At the LAK on r2SCAN geometries level, an O atom (bonded to 3 Ga; 3.33 Å from the defect) at an O vacancy holding two H (charge 0; as two H on metals; the missing O was bonded to 3 Ga; nearest metals Ga at 2.1 Å, Ga at 2.3 Å, Ga at 2.9 Å, Zn at 3.0 Å and Ga at 3.2 Å) in amorphous oxide with a metal composition of In:Ga:Zn = 1:4:1 (remark: such values missed their lab check; a learned potential made the glass; includes a lasting rearrangement of the glass) shows a ¹⁷O quadrupolar coupling constant C_Q of 5.55 MHz.